DFT results

β-Ga2O3 (C2/m, No. 12), nearest-neighbor Li_Ga–Sn_Ga pair, charge 0, spin 1/2, on the Ga site with 6 O at a mean 2.00 Å and the Ga site with 6 O at a mean 2.00 Å, about C1 symmetry, nucleus: Ga with 4 O at 1.81 to 1.90 Å, 1.9 Å from the atom with the most spin / r2SCAN on HSE06 geometries / ⁶⁹Ga quadrupole coupling constant: 20.7 MHz / Voronoi atomic spin population ρ: -0.006 electrons
GaN, nearest-neighbor Cd_Ga–Mn_Ga pair, charge 0, spin 3/2, about Cs symmetry, nucleus: Ga with 4 N at 1.94 to 1.97 Å, 3.17 Å from the atom with the most spin, mean of 2 alike / DD-PBE0 on HSE06 geometries / ⁶⁹Ga quadrupole coupling constant: 7.66 MHz / Voronoi atomic spin population ρ: 0.006 electrons